{"formula": "tetragonal Bi3Mg4K", "sg": "P4/mmm, No. 123", "xc": "DFT (PBEsol)", "remark": "without LO-TO splitting", "highest Γ-point phonon frequency [1/cm]": 257}
{"formula": "cubic Co3Si", "sg": "Pm-3m, No. 221", "case": "+1.5% biaxial strain in the (111) plane, other dimensions held", "xc": "SevenNet-l3i5 (machine-learned potential)", "remark": "without LO-TO splitting", "highest Γ-point phonon frequency [1/cm]": 284}
{"formula": "Mg3CdTeS3", "sg": "R3m", "case": "-1% uniaxial strain along [11-20]", "xc": "DFT (PBEsol)", "remark": "without LO-TO splitting", "highest Γ-point phonon frequency [1/cm]": 322}
{"formula": "tetragonal Mo2Ge3", "sg": "I4/mmm, No. 139", "xc": "optPBE-vdW", "electronic DOS in a window of about ±0.2 eV centered on the Fermi energy [states/eV per atom]": 0.646}